First-principles data

A substitutional strontium impurity at the gallium site in GaAlSb2 in P-4m2, no. 115 (atomically ordered alloy) was studied in HSE06 hybrid DFT, where its shortest Sr–Sb bond length, q = 0 equals 3.06 Å, its off-center distance of the Sr dopant, charge state 0 equals 0.88 Å, its shortest Sr–Sb bond length, q = -1 equals 3.09 Å and its off-center distance of the Sr dopant, charge state -1 equals 1.00 Å.